| compound | case | theory | remark | result |
|---|---|---|---|---|
| a free-standing (110) film of 12 cation layers cut from anatase (I41/amd) TiO2 | bare | HSE06 on r2SCAN+rVV10 geometries | this method missed its lab check; the k-mesh can miss a band edge | ionisation energy (from the bulk band edge, mean of both faces) 8.02 eV |
| gas-phase reaction Zn(NEtMe)2 → Zn(NEtMe) + NEtMe | - | CCSD(T)//PBE0-D3(BJ) | not checked against measurements | bond dissociation enthalpy at 298 K 317.5 kJ/mol |
| amorphous SiO2 bearing 4.1 silicon-bound CH3 groups per square nanometer | C atom (bonded to 3 H and O; C-O 1.43 Å; one of 2 alike) of intact adsorbed Hf(OMe)4, coverage 0.69 per nm² | r2SCAN ΔSCF on r2SCAN+rVV10 geometries | not checked against measurements; one small patch, and a learned potential made the glass | core-level C 1s binding-energy shift (relative to C bonded to 3 H and O in gaseous Hf(OMe)4) -0.37 eV; initial-state part of the C 1s shift (relative to C bonded to 3 H and O in gaseous Hf(OMe)4) 0.65 eV; final-state (screening) part of the C 1s shift (relative to C bonded to 3 H and O in gaseous Hf(OMe)4) -1.02 eV |
| hydrogen-passivated (2×1) reconstruction of the silicon (001) surface, outside the reaction site | reaction SiHCl3(g) → SiHCl2* + Cl* (dissociative adsorption) at the two atoms of one dimer (bare Ge and bare Ge), 2.36 nm² cell | RPBE//r2SCAN+rVV10 | r2SCAN+rVV10 missed its lab check on barriers | activation barrier (from the adsorbed state) 0.50 eV; transition-state energy (relative to the separated reactants) 0.65 eV; reverse barrier 1.33 eV; overall barrier (largest rise from any state to a later one) 0.65 eV |